Task: estimate the r2SCAN result for ordered Ga0.25Al0.75N in Pm, monoclinic.
Answer: lattice constant a 5.038 Å, length of lattice vector b 3.125 Å, c-axis length 5.411 Å, ρ_calc 4.030 g/cm³ and mean nearest-neighbour (NN) spacing 1.893 Å